Simulation summary

At the r2SCAN+rVV10 level, trigonal RbLiNbCl<sub>6</sub> (P-31c) shows an effective mass of holes in the a–b plane of 15 mₑ and a hole eff. mass (c direction) of 44 mₑ.
At the r²SCAN level, monoclinic GePN<sub>3</sub> (P2<sub>1</sub>) shows a hole effective mass along the b axis of 1.4 mₑ, a hole effective mass m<sub>h</sub>* at 3° from the (001) normal of 2.8 mₑ and a hole eff. mass (3° from a) of 5.6 mₑ.
According to r2SCAN+rVV10, orthorhombic Sr<sub>2</sub>ZnBiAs (Cmc2<sub>1</sub>) has a m*<sub>h</sub>,a of 0.076 mₑ, a hole effective mass along the b axis of 0.55 mₑ and a hole eff. mass (c direction) of 0.60 mₑ.
According to r2SCAN+rVV10, SrGaAlSe4 (P4/nbm) has an effective mass of holes in the a–b plane of 0.72 mₑ and a hole eff. mass (c direction) of 1.2 mₑ.
At the r²SCAN level, orthorhombic Ho<sub>2</sub>HfS<sub>5</sub> (Pnma) shows a hole eff. mass (c direction) of 0.54 mₑ, a hole effective mass along the b axis of 0.81 mₑ and a m*<sub>h</sub>,a of 0.97 mₑ.
According to r2SCAN+rVV10, FrH2Cl3 (C2/c) has a hole effective mass m<sub>h</sub>* normal to the (001) plane of 2.0 mₑ, a m*<sub>h</sub>,a of 6.3 mₑ and a hole effective mass along the b axis of 6.4 mₑ.
At the r²SCAN level, monoclinic Sr<sub>2</sub>Zr<sub>3</sub>O<sub>8</sub> (C2/m) shows a hole effective mass along the b axis of 1.8 mₑ, a hole eff. mass (25° from a) of 3.2 mₑ and a hole effective mass m<sub>h</sub>* at 25° from the (001) normal of 5.5 mₑ.
According to r2SCAN+rVV10, rhombohedral Cs<sub>2</sub>Ag<sub>2</sub>HgCl<sub>6</sub> (R-3m) has an effective mass of holes in the a–b plane of 1.3 mₑ and a hole eff. mass (c direction) of 6.7 mₑ.